DFT results

β-phase Si3N4 (0001) surface with areal densities of 6.0 NH2/nm² and 6.0 NH/nm², loss peak (mostly the bend of NH bonded to two Si) in the infrared difference spectrum (after less before, reacting groups only, field normal to the surface, 20 cm-1 line width) of the step N-H* + SiCl4 → N-SiCl3* + HCl, 1.5 nm² cell / r2SCAN+rVV10 (remark: not checked against measurements; the product may have lower forms) / IR band strength lost per cell, taken as that of one line with the same peak amplitude 20 km/mol
α-cristobalite SiO2(101) surface with 4.9 single silanol groups per nm², loss peak (mostly the O-H stretch of weakly hydrogen-bonded OH bonded to Si; the higher in wavenumber of 2 such) in the infrared difference spectrum (after less before, reacting groups only, field normal to the surface, 20 cm-1 line width) of the step O-H* + Si(nPr)Cl3 → O-SiCl3* + C3H8, 1.6 nm² cell / r2SCAN+rVV10 (remark: not checked against measurements; the product may have lower forms) / IR band strength lost per cell, taken as that of one line with the same peak amplitude 6.4 km/mol